We ran r²SCAN on r²SCAN+rVV10 geometries on a C atom (in C2H6N; bonded to 3 H and N; one of 2 alike) of reacted Ta(NMe2)5 (split into C8H24N4Ta (on Si and Ti) and C2H6N (on Ti)) on clean C54-TiSi2(001) slab (areal coverage of 0.64 per square nanometer) (remark: the thin slab distorts; the surface is metastable, as it has a lower form; other products may be lower) and found that its Bader charge of C (ground state) is 0.33 e, its Bader charge of C (with the core hole, counting its charge) is -0.78 e, its adsorbate's gain of Bader electrons with the core hole (which overstates the charge transfer) is 0.51 and its range of the initial-state C 1s shifts over the like atoms (highest less lowest) is 0.11 eV.
When a C atom (in C2H5; bonded to 2 H and C, and to Si of the surface) of reacted GaEt3 (split into C4H10ClGa (with Cl from the slab, with no bond to the surface) and C2H5 (on Si)) on Si(100)-(2×1), with one Cl on each dimer atom (coverage 0.85 per nm²) is calculated with r²SCAN on r²SCAN+rVV10 geometries (remark: other products may be lower), the Bader charge of C (ground state) is -0.67 e, the Bader charge of C (with the core hole, counting its charge) is -1.41 e and the adsorbate's gain of Bader electrons with the core hole (which overstates the charge transfer) is 0.32.
We ran r²SCAN on r²SCAN+rVV10 geometries on a C atom (bonded to H, 2 C and Ru, and to Hf of the surface) of intact adsorbed Ru(EtCp)2 on HfO2(-111) (monoclinic, clean surface) (areal coverage of 0.76 per square nanometer) and found that its Bader charge of C (ground state) is -0.22 e, its Bader charge of C (with the core hole, counting its charge) is -1.26 e and its adsorbate's gain of Bader electrons with the core hole (which overstates the charge transfer) is 0.11.
We ran r²SCAN on r²SCAN+rVV10 geometries on a C atom (bonded to 3 H and O) of intact adsorbed SiMe3(OMe) on dried a-SiO2 slab with a free OH coverage of 1.4 nm⁻² and strained Si exposed at the surface (areal coverage of 0.69 per square nanometer) (remark: one small patch, and a learned potential made the glass; the surface is metastable, as it has a lower form) and found that its Bader charge of C (ground state) is 0.42 e, its Bader charge of C (with the core hole, counting its charge) is -0.60 e and its adsorbate's gain of Bader electrons with the core hole (which overstates the charge transfer) is 0.10.
When the carbon-vacancy pair (C_O–V_O) in HfZrO4 in Pc, No. 7 (polar orthorhombic phase, Hf and Zr in alternate (001) planes, charge +2, on the O site with 2 Hf at 2.04 to 2.14 Å and 1 Zr at 2.17 Å and the O site with 2 Zr at 2.03 to 2.16 Å and 1 Hf at 2.13 Å, atom: C with 1 O at 1.57 Å, 1 Zr at 2.17 Å and 2 Hf at 2.17 to 2.32 Å, part of the defect) is calculated with r2SCAN, the Bader charge of C (ground state) is -1.01 e.
We ran r²SCAN on r²SCAN+rVV10 geometries on a C atom (bonded to H, 2 C and Ru; one of 4 alike) of intact adsorbed tricarbonyl(1,3-cyclohexadiene)ruthenium on clean (100)-oriented TiN surface (areal coverage of 0.86 per square nanometer) (remark: the hole is probably overscreened in this small cell; a charge-transfer final state, so the main line may lie higher) and found that its Bader charge of C (with the core hole, counting its charge) is -1.16 e and its adsorbate's gain of Bader electrons with the core hole (which overstates the charge transfer) is 0.75.
We ran r²SCAN on r²SCAN+rVV10 geometries on a C atom (bonded to 3 H and Al; one of 2 alike) of intact adsorbed AlMe2(OiPr) on β-Si3N4 (0001) with surface densities of 6.0 nm⁻² for NH2 and 6.0 nm⁻² for NH (areal coverage of 0.67 per square nanometer) and found that its Bader charge of C (ground state) is -0.66 e, its Bader charge of C (with the core hole, counting its charge) is -1.34 e and its adsorbate's gain of Bader electrons with the core hole (which overstates the charge transfer) is 0.07.
When a C atom (in C2H6Ga; bonded to 3 H and Ga; one of 2 alike) of reacted GaMe3 (split into C2H6Ga (on O) and CH3 (on Mo)) on Mo(110), with half a layer of O in threefold hollows (2×1) (coverage 0.89 per nm²) is calculated with r²SCAN on r²SCAN+rVV10 geometries (remark: other products may be lower), the Bader charge of C (ground state) is -0.41 e, the Bader charge of C (with the core hole, counting its charge) is -1.25 e and the adsorbate's gain of Bader electrons with the core hole (which overstates the charge transfer) is 0.32.
We ran r²SCAN on r²SCAN+rVV10 geometries on a C atom (bonded to 3 H and C; one of 2 alike) of intact adsorbed tricarbonyl(2,3-dimethylbutadiene)ruthenium on bare W(110) surface (areal coverage of 0.88 per square nanometer) (remark: at best metastable, as a reacted form is lower; a charge-transfer final state, so the main line may lie higher) and found that its Bader charge of C (with the core hole, counting its charge) is -1.14 e and its adsorbate's gain of Bader electrons with the core hole (which overstates the charge transfer) is 0.71.
We ran r²SCAN on r²SCAN+rVV10 geometries on a C atom (in CO; bonded to O, and to 3 Ru of the surface) of reacted RuCpEt(CO)2 (split into C8H10ORu (on Ru) and CO (on Ru)) on bare Ru(0001) surface (areal coverage of 0.99 per square nanometer) (remark: other products may be lower) and found that its Bader charge of C (ground state) is 0.58 e, its Bader charge of C (with the core hole, counting its charge) is -0.10 e and its adsorbate's gain of Bader electrons with the core hole (which overstates the charge transfer) is 1.16.
When a C atom (bonded to 3 H and C; one of 3 alike) of intact adsorbed tBuNH2 on clean CoSi2(111) surface with Si–Co–Si trilayer termination (areal coverage of 0.91 per square nanometer) is calculated with r²SCAN on r²SCAN+rVV10 geometries (remark: the hole is probably overscreened in this small cell), the Bader charge of C (with the core hole, counting its charge) is -1.12 e and the adsorbate's gain of Bader electrons with the core hole (which overstates the charge transfer) is 0.27.
When a C atom (bonded to H and 2 C) of intact adsorbed acetylacetone (enol) on bare monoclinic ZrO2(-111) (coverage 0.75 per nm²) is calculated with r²SCAN on r²SCAN+rVV10 geometries (remark: at best metastable, as a reacted form is lower), the Bader charge of C (ground state) is 0.06 e, the Bader charge of C (with the core hole, counting its charge) is -1.20 e and the adsorbate's gain of Bader electrons with the core hole (which overstates the charge transfer) is 0.23.
When a C atom (in C4H9S; bonded to 2 H and 2 C; one of 2 alike) of reacted BuSH (split into C4H9S (on Co) and H (on Co)) on bare Co(0001) surface (areal coverage of 1.19 per square nanometer) is calculated with r²SCAN on r²SCAN+rVV10 geometries (remark: other products may be lower), the Bader charge of C (ground state) is 0.05 e and the range of the initial-state C 1s shifts over the like atoms (highest less lowest) is 0.35 eV.
When a C atom (bonded to 3 H and C; one of 2 alike) of gaseous 2,3-dimethyl-1,3-butadiene (dmbd) (free molecule) is calculated with r²SCAN on r²SCAN+rVV10 geometries, the Bader charge of C (ground state) is 0.01 e and the Bader charge of C (with the core hole, counting its charge) is -1.14 e.
When a C atom (in C5MoO5; bonded to O and Mo; C-O 1.13 Å, C-Mo 2.08 Å) of reacted Mo(CO)6 (split into C5MoO5 (on Ir and O) and CO (on Ir)) on (111) surface of iridium with 25% of its fcc hollows occupied by oxygen in a 2×2 superstructure (areal coverage of 0.98 per square nanometer) is calculated with r²SCAN on r²SCAN+rVV10 geometries (remark: other products may be lower), the Bader charge of C (ground state) is 1.01 e, the Bader charge of C (with the core hole, counting its charge) is 0.36 e and the adsorbate's gain of Bader electrons with the core hole (which overstates the charge transfer) is 0.99.
When a C atom (bonded to 3 H and Al; one of 2 alike) of intact adsorbed AlMe2Cl on hydroxylated (0001) surface of α-Al2O3 with a bridging OH density of 15.3 nm⁻² (areal coverage of 0.73 per square nanometer) is calculated with r²SCAN on r²SCAN+rVV10 geometries, the Bader charge of C (ground state) is -0.72 e, the Bader charge of C (with the core hole, counting its charge) is -1.37 e, the adsorbate's gain of Bader electrons with the core hole (which overstates the charge transfer) is 0.09 and the range of the initial-state C 1s shifts over the like atoms (highest less lowest) is 0.14 eV.
We ran r²SCAN on r²SCAN+rVV10 geometries on a C atom (bonded to 3 H and C; one of 3 alike) of gaseous tris(ethylcyclopentadienyl)yttrium (Y(EtCp)3) (free molecule) and found that its Bader charge of C (ground state) is 0.09 e, its Bader charge of C (with the core hole, counting its charge) is -1.09 e and its range of the initial-state C 1s shifts over the like atoms (highest less lowest) is 0.31 eV.
We ran r²SCAN on r²SCAN+rVV10 geometries on a C atom (in CH3O; bonded to 3 H and O) of reacted MeOH (split into CH3O (on Ga) and H (on O)) on OH-terminated amorphous InGaZnO4 (6.9 OH nm⁻²) (areal coverage of 0.86 per square nanometer) (remark: one small patch, and a learned potential made the glass; the surface is metastable, as it has a lower form; other products may be lower) and found that its Bader charge of C (ground state) is 0.50 e, its Bader charge of C (with the core hole, counting its charge) is -0.57 e and its adsorbate's gain of Bader electrons with the core hole (which overstates the charge transfer) is 0.14.
We ran r2SCAN on the carbon-fluorine pair (C_Ge–F_i) in alpha-Ge (at the measured lattice, charge +1, atom: C with 4 Ge at 2.03 to 2.11 Å, part of the defect) and found that its Bader charge of C (ground state) is -1.18 e.
When a C atom (bonded to 3 H and C; one of 2 alike) of gaseous bis(1-dimethylamino-2-propoxo)nickel (Ni(dmap)2) (isolated molecule) is calculated with r²SCAN on r²SCAN+rVV10 geometries, the Bader charge of C (ground state) is -0.01 e and the Bader charge of C (with the core hole, counting its charge) is -1.09 e.
We ran r²SCAN on r²SCAN+rVV10 geometries on a C atom (bonded to 3 H and N; one of 2 alike) of intact adsorbed SiMe3(NMe2) on clean (110)-oriented RuAl surface (areal coverage of 1.00 per square nanometer) and found that its Bader charge of C (ground state) is 0.30 e, its Bader charge of C (with the core hole, counting its charge) is -0.82 e, its adsorbate's gain of Bader electrons with the core hole (which overstates the charge transfer) is 0.39 and its range of the initial-state C 1s shifts over the like atoms (highest less lowest) is 0.08 eV.
When a C atom (bonded to 2 H and O, and to Ni of the surface) of intact adsorbed HCHO on clean (110)-oriented NiAl surface (areal coverage of 1.08 per square nanometer) is calculated with r²SCAN on r²SCAN+rVV10 geometries, the Bader charge of C (ground state) is 0.22 e, the Bader charge of C (with the core hole, counting its charge) is -0.64 e and the adsorbate's gain of Bader electrons with the core hole (which overstates the charge transfer) is 0.73.
We ran r2SCAN on C on N's site next to a vacancy of N in wurtzite AlN in P63mc (charge 0, atom: C with 4 Al at 1.86 to 1.94 Å, part of the defect) and found that its Bader charge of C (ground state) is -2.94 e.
When a C atom (bonded to O and W, and to O of the surface) of intact adsorbed W(CO)6 on clean (100)-oriented MgO surface (areal coverage of 0.71 per square nanometer) is calculated with r²SCAN on r²SCAN+rVV10 geometries (remark: less sure, as electrons probably drifted into a level that the hole pulls down), the Bader charge of C (with the core hole, counting its charge) is 0.29 e and the adsorbate's gain of Bader electrons with the core hole (which overstates the charge transfer) is 0.62.